Simulation summary

r²SCAN+rVV10 run on RbSc2F7 [Cmmm] finished: bulk modulus = 87 GPa
r²SCAN+rVV10 run on SrBi2O6 [P-31m] finished: bulk modulus = 86 GPa
r2SCAN run on Sm3Co2Ge3 [Cmcm] finished: bulk modulus = 89 GPa
r2SCAN run on ThRu2Si2 [I4/mmm] finished: bulk modulus = 175 GPa
r²SCAN+rVV10 run on SbSeBr [Pnma] finished: bulk modulus = 22 GPa
r2SCAN run on MgWN2 [P63/mmc] finished: bulk modulus = 279 GPa
r²SCAN+rVV10 run on AgIn2AsSe2 [I-4m2] finished: bulk modulus = 55 GPa
r2SCAN run on Hf3Zr2Ni2 [C2/m] finished: bulk modulus = 124 GPa
r2SCAN run on NdFe4Al8 [I4/mmm] finished: bulk modulus = 109 GPa
r²SCAN+U run on YMo16O44 [P1] finished: bulk modulus = 35 GPa
r²SCAN+rVV10 run on Hf15SiO32 [P-4m2] finished: bulk modulus = 216 GPa
r2SCAN run on Cs2Rb5O2Br3 [I4/mmm] finished: bulk modulus = 15 GPa
r2SCAN run on Cs2HfS3 [Cmcm] finished: bulk modulus = 25 GPa
r2SCAN run on Ti3AlN [Pm-3m] finished: bulk modulus = 174 GPa
r2SCAN run on CaFe2Si2 [I4/mmm] finished: bulk modulus = 93 GPa
r2SCAN run on RhSn [Pnma] finished: bulk modulus = 130 GPa